Computed values

According to HSE06 on r²SCAN geometries, an In atom (with a share of the trapped electrons; neighbours O at 2.14, 2.24, 2.25 and 2.48 Å; nearest metal In at 2.86 Å; 1.78 Å from the defect) at an O vacancy holding one H (charge -1; as H on metal; the missing O was bonded to 2 In and 1 Ga; nearest metals In at 1.8 Å, Ga at 2.1 Å, In at 2.4 Å, In at 3.5 Å and Ga at 3.5 Å) in a-InGaZnO₄ (cooling rate 270 K/ps) (remark: such values missed their lab check, which had only other elements; a learned potential made the glass; it may ionize in a larger cell; metals trap two of the electrons, and in HSE06 such forms are almost never as stable as charge +1) has a ¹¹⁵In quadrupolar coupling constant C_Q of 310 MHz and a η (EFG) of 0.78. According to LAK on r²SCAN geometries, an In atom (bonded to 5 O; 3.41 Å from the defect) at an O vacancy holding one H (charge +1; as H on metal; the missing O was bonded to 1 In and 2 Ga; nearest metals Ga at 1.9 Å, In at 2.0 Å, Ga at 2.9 Å, In at 3.1 Å and Zn at 3.3 Å) in In-Ga-Zn oxide (amorphous, 1:2:1 metal atomic ratio) (remark: such values missed their lab check, which had only other elements; a learned potential made the glass; includes a lasting rearrangement of the glass) has a ¹¹⁵In quadrupolar coupling constant C_Q of 171 MHz.